Calculated properties

Crystal  Symmetry  Case  Functional  Result
CuMo₂  P3̄m1  fixed Co₂Cu cell  DFT (PBEsol)  average nearest-neighbor distance 2.403 Å; mean bond length between the Mo site and its 12 nearest neighbours 2.501 Å
Ta₂HfC₃  Immm  -1.5% biaxial (001) strain at constant perpendicular cell length  DFT-LDA  average nearest-neighbor distance 2.196 Å; shortest Ta–neighbor distance in the first coordination shell 2.195 Å; longest Ta–X distance (X = first-shell neighbor) 2.204 Å
W₄S₅Te₃  Cm  -3.6% biaxial (100) strain at constant perpendicular cell length  PBE+D3(BJ)  average nearest-neighbor distance 2.462 Å; shortest W–neighbor distance in the first coordination shell 2.371 Å; longest W–X distance (X = first-shell neighbor) 2.719 Å
In₄Pd₃  I4/mmm  fixed Ag₃In₄ cell  DFT-LDA  average nearest-neighbor distance 2.826 Å; mean bond length between the Pd site and its 12 nearest neighbours 2.917 Å